Task: estimate the r2SCAN+D4 result for FNa3Te in Pm-3m, no. 221 (+2.4% strain applied along the [111] axis).
Answer: volume 20.4 Å³ per atom

Task: estimate the mBEEF result for RuV3 in Pm-3n, no. 223 (constrained to the V3Co lattice) (remark: doubtful: the average over energy may be far from the value at the Fermi level itself, and can even change the other way).
Answer: density of states within about 0.2 eV of the Fermi level 0.732 states/eV per atom